DFT results

PBEsol run on Zr3HfO8 [I-42m] finished: max. Γ phonon freq. (computed cell) = 691.2 1/cm, mixing energy relative to ZrO2 and HfO2 in the P42/nmc structure = 0.289 meV atom⁻¹
PBEsol run on Au3K3Sb2 [R-3m] finished: max. Γ phonon freq. (computed cell) = 191.7 1/cm
PET-MAD-S 1.6 (machine-learned potential) run on Pb3GeTeSe3 [Cm] finished: max. Γ phonon freq. (computed cell) = 178.1 1/cm, mixing energy relative to Ge4TeSe3 and Pb4TeSe3 in the R3m structure = -1.028 meV atom⁻¹
AM05 run on SbAs3 [R3m] finished: max. Γ phonon freq. (computed cell) = 228.3 1/cm
EAM (force field) run on Al4Ta [C2/m] (remark: doubtful: it relaxed to a cell whose proportions differ from the given one's by over 8%) finished: max. Γ phonon freq. (computed cell) = 294.9 1/cm
PBE+D3 run on Al2Ga2AsPSb2 [Pm] finished: max. Γ phonon freq. (computed cell) = 367.9 1/cm
PET-OMAD-S (machine-learned potential) run on PbSi2C2Sn [Cm] finished: max. Γ phonon freq. (computed cell) = 812.7 1/cm
SevenNet-0 (machine-learned potential) run on SnZrPbBaO6 [Pmm2] finished: max. Γ phonon freq. (computed cell) = 717.3 1/cm